Calculated properties

| crystal | theory | remark | binding energy of the free neutral atom to the sheet (positive if bound) [eV] |
|---|---|---|---|
| Al adsorbed on free-standing monolayer 1T-HfS2 | hybrid DFT (HSE06) | depends on the cell's size; not checked against measurements | 2.05 |